Cu2GaO4 [I41/amd], neutral O vacancy defect (Vac_O), O-rich by r2SCAN meta-GGA => defect formation energy 2.08 eV
La3Ga3Mo2O12 [Ia-3d], neutral Ga vacancy defect (Vac_Ga), Ga-rich by r2SCAN meta-GGA => defect formation energy 1.54 eV
ScRh2In [Fm-3m], neutral In vacancy defect (Vac_In), In-rich by r2SCAN meta-GGA => defect formation energy 3.40 eV
Hf2Ta4Rh5Ir2Sb7 [P1], neutral Rh vacancy defect (Vac_Rh), Rh-rich by r2SCAN meta-GGA => defect formation energy 3.38 eV
La2AlRuO6 [P21/c], neutral O vacancy defect (Vac_O), O-rich by r2SCAN meta-GGA => defect formation energy 3.96 eV
Ta2Nb2Ni2Pt3 [Cmmm], neutral Ni vacancy defect (Vac_Ni), Ni-rich by r2SCAN meta-GGA => defect formation energy 1.85 eV
Zn24Be3S26 [Cm], neutral Zn vacancy defect (Vac_Zn), Zn-rich by r2SCAN meta-GGA => defect formation energy -0.16 eV
magnesium orthogermanate (Mg2GeO4) [P4122], neutral O vacancy defect (Vac_O), O-rich by r2SCANh => defect formation energy 5.91 eV